Simulation summary

1. Al1 Bi2 Ga1 S4 [C2/m]: DFT (r2SCAN) (remark: doubtful: it includes the strain energy of another functional's geometry) mixing energy relative to AlBiS2 and GaBiS2 in the C2/c structure 1.113 meV per atom